Computed values

r2SCAN gives tetragonal SrAgZnSi2 (space group No. 119) a ρλ product along the least favorable axis of 21.2 ×10⁻¹⁶ Ω m².

r2SCAN gives orthorhombic BaCoPuS3 (space group No. 63) a net magnetic moment μ of 0.50 Bohr magnetons per atom.